amorphous Al₂O₃ with 7.2×10¹⁴ OH/cm², reaction [C5H9O2]* + Mo(CO)6 → [C5H9O2]Mo(CO)5* + CO at a full inhibitor layer of pivalic acid (bound by tBuCOOH + OH* → C5H9O2* + H2O; 3.6 per nm²), less one molecule per cell,, supercell area 1.11 nm², p_gas = 10 Pa; transition-state theory on ωB97M-V//r2SCAN+rVV10 (remark: not checked against measurements; one patch of a glass that a learned potential made; the slab has a lower form; with estimated vibrations); Arrhenius activation energy of the reaction from the adsorbed state (250 °C) 1.53 eV; log10 of the rate constant of the reaction from the adsorbed state in s⁻¹ (250 °C) -2.5; log10 of the reverse rate constant in s⁻¹ (250 °C) 8.3; log10 of the reaction probability per collision (250 °C) -14.6